Crystal	Case	Functional	Remark	Result
OH/H-terminated Si(100)-(2×1), one of each per dimer, with all OH groups on the same side of the dimer row	reaction O-H* + SiH2(NEt2)2 → O-SiH2(NEt2)* + HNEt2 (first ligand exchange), surface supercell of 1.18 nm²	RPBE//r²SCAN+rVV10	r2SCAN+rVV10 missed its lab check on barriers; crowded by its periodic images	activation barrier (from the adsorbed state) 0.68 eV; transition-state energy (relative to the separated reactants) 0.94 eV; reverse barrier (from the adsorbed products) 1.09 eV
α-cristobalite SiO2(101) with 4.9 single Si-OH groups per nm²	reaction Hf-O-H* + SiH3(NiPr2) → Hf-O-SiH3* + HNiPr2 (next cycle's ligand exchange; following O-H* + HfCl4 → O-HfCl3* + HCl and then O-HfCl3* + H2O → O-HfCl2(OH)* + HCl and then O-HfCl2(OH)* + H2O → O-HfCl(OH)2* + HCl and then O-HfCl(OH)2* + H2O → O-Hf(OH)3* + HCl; the grafted Hf is bonded to one O and one OH of the surface), surface supercell of 1.63 nm²	ωB97M-V//r²SCAN+rVV10	r2SCAN+rVV10 missed its lab check on barriers	activation barrier (from the adsorbed state) 0.41 eV; transition-state energy (relative to the separated reactants) -0.43 eV; reverse barrier (from the adsorbed products) 1.09 eV; overall barrier (largest rise from any state to a later one, desorption included) 0.78 eV